DFT results

LiCa5CoPd3N2 in Pmm2 | r2SCAN | density: 4.58 g/cm³ | energy above competing phases: 54 meV/atom | cohesive energy: 3.89 eV/atom | states at Fermi level: 0.19 per eV per atom
Hg2ZnSe2I2 in C2 | the RPA on formation and cohesion (on r2SCAN's orbitals) | formation energy by the RPA: -0.45 eV per atom | cohesive energy by the RPA: 1.73 eV per atom
MgBe8C3N2 in P-3m1, #164 | diffusion Monte Carlo on cohesion (with LDA's fixed nodes) | cohesive energy by diffusion Monte Carlo: 4.98 eV per atom
LiHg2FeTe4 in I-42m | r2SCAN+rVV10 | volume: 31.6 Å³ per atom
Co2SnBr6(001) surface in I4mm, #107 | r2SCAN+rVV10 (remark: perhaps lowered by a distortion) | surface energy: 0.23 J/m²
Ge3TaSb23Se43 in R3, #146 | r2SCAN+rVV10 | volume: 40.7 Å³ per atom
GaTiN2 in R3m, #160 | r2SCAN | energy of formation: -1.20 eV per atom
SrSn2O5 in P42/mnm | r2SCAN | density: 5.35 g/cm³ | energy above competing phases: 300 meV/atom | cohesive energy: 4.77 eV/atom